## Ca2CdAs2 in Cmc21, carriers: electrons, per-atom: 0.05
PBEsol results
superconducting transition temperature at a doping of 0.05 electrons per atom: 1.2 K
anisotropic Tc at a doping of 0.05 electrons per atom: 1.5 K
electron-phonon coupling constant λ at a doping of 0.05 electrons per atom: 0.49
logarithmic average phonon frequency ω_log at a doping of 0.05 electrons per atom: 10.8 meV